compound, space group, theory, remark, electron effective mass [mₑ]
orthorhombic RbAsSe₃, No. 71, HSE06 hybrid DFT, -, 0.78
tetragonal AgK₂PO₄, No. 121, PBEsol+D3(BJ), -, 0.47
trigonal Cu₂NaRbSe₂, No. 164, WC, doubtful: the gap is so narrow that the bands may be inverted, 0.05
KAlS2, R-3m, SOGGA, -, 0.39